{"compound": "Ba2CdH6", "space_group": "I4/mmm", "system": "Zn substituting for Cd, 1 in 5", "method": "DFT (LDA)", "remark": "doubtful: it includes the strain energy of another functional's geometry", "substitution energy [eV]": -0.11}
{"compound": "SrNiGe₂(112̄0)", "space_group": "R3̄m, no. 166", "system": "8.0 Å thick layer", "method": "DFT (r2SCAN)", "density of states within about 0.2 eV of the Fermi level [states/eV per atom]": 0.562}